Simulation summary

Crystal, Symmetry, Theory, Bulk modulus [GPa]
monoclinic V3GaO9, "C2/c, #15", DFT (r2SCAN), 44